First-principles data

the isolated neutral Ta–Hg diatomic system (ΔE = E_pair − ΣE_atom, lowest electronic state identified) was studied in scalar-relativistic CCSD(T) (remark: not checked against measurements), where its interaction energy (0.9 Å apart) equals 522.5 eV, its interaction energy (1 Å apart) equals 321.1 eV and its interaction energy (1.1 Å apart) equals 202.3 eV.